[PET-MAD-S 1.6 (machine-learned potential)] tetragonal Cs2ZnF5 [No. 123], neutral V_F center (6-fold site), relative to the pure elements, supercell of 32 atoms: formation energy = 0.80 eV
[DFT-HSE06] tetragonal Au2Ag [No. 139], neutral V_Ag center, 27-atom simulation cell, Ag-rich chemical potentials (remark: doubtful: it includes the strain energy of another functional's geometry): formation energy = 0.73 eV
[DFT-PBEsol] monoclinic Li2TaO3 [No. 12], neutral V_Ta center, relative to the pure elements, supercell of 36 atoms: formation energy = -0.63 eV
[DFT-PBEsol] tetragonal ZrNi12 [No. 139], neutral V_Ni center (12-fold site), 26-atom simulation cell, Zr-rich chemical potentials: formation energy = 1.36 eV
[DFT-PBEsol] tetragonal ScMnFe2C [No. 123], neutral Sc_Mn center, relative to the pure elements, supercell of 40 atoms: formation energy = 0.94 eV
[DFT-r2SCAN] trigonal Zr3FeAl3Si2 [No. 157], neutral Fe_Zr center, relative to the pure elements, supercell of 27 atoms (remark: doubtful: the cells may be in different spin or electronic states, so their differences needn't come from the stated change): formation energy = 2.28 eV
[optB88-vdW] rhombohedral Hf2AlN [No. 166], neutral V_Hf center, relative to the pure elements, supercell of 28 atoms (remark: doubtful: it includes the strain energy of another functional's geometry): formation energy = 2.44 eV
[DFT-PBEsol] orthorhombic Co2NiCuAl4 [No. 38], neutral V_Cu center, relative to the pure elements, supercell of 32 atoms: formation energy = 0.20 eV
[PET-OMat-S (machine-learned potential)] monoclinic Ba2CuSi2O7, neutral V_Ba center, relative to the pure elements, supercell of 24 atoms: formation energy = 8.28 eV
[r2SCAN+SOC] tetragonal TaNb14Mo [No. 123], neutral Mo_Nb center (site 4 of 5), relative to the pure elements, supercell of 32 atoms (remark: doubtful: it includes the strain energy of another functional's geometry): formation energy = -0.25 eV
[r2SCAN+SOC] tetragonal CdHg6ZnSe8 [No. 111], neutral Hg_Se center (next to 3 Hg and 1 Zn), relative to the pure elements, supercell of 32 atoms (remark: doubtful: it includes the strain energy of another functional's geometry): formation energy = 1.84 eV
[DFT-PBEsol] tetragonal PdIn6 [No. 123], neutral In_Pd center, 28-atom simulation cell, Pd-rich chemical potentials (remark: doubtful): formation energy = 1.61 eV
[r2SCAN+D3(BJ)] trigonal Bi4Sb2Se3Te6 [No. 156], neutral Bi_Sb center (next to 3 Se and 3 Te), relative to the pure elements, supercell of 60 atoms: formation energy = -0.44 eV
[PET-OMat-S (machine-learned potential)] orthorhombic Al4NP2As [No. 25], neutral V_P center (site 2 of 2), relative to the pure elements, supercell of 32 atoms: formation energy = 3.17 eV
[DFT-r2SCAN] Y8CoIn3 [P63mc], neutral Y interstitial, 24-atom cell, from the pure elements: formation energy = 3.48 eV
[HSE06+D3(BJ)] monoclinic ZrSn3S7Se [No. 6], neutral V_S center (site 6 of 7), relative to the pure elements, supercell of 36 atoms (remark: doubtful: it includes the strain energy of another functional's geometry): formation energy = 2.14 eV